| formula | case | functional | core-level Al 2p3/2 binding-energy shift (relative to the substrate's own line) [eV] | initial-state part of the Al 2p3/2 shift (relative to the substrate's own line) [eV] | final-state (screening) part of the Al 2p3/2 shift (relative to the substrate's own line) [eV] |
|---|---|---|---|---|---|
| clean α-Al2O3(0001) slab | surface Al atom (bonded to 3 O, and to O of the adsorbate; 0.3 Å above the adsorbate-free surface's top heavy atom) beside intact adsorbed CO2, adsorption density 0.73 nm⁻² | r²SCAN ΔSCF on r²SCAN+rVV10 geometries | 0.42 | -0.05 | 0.47 |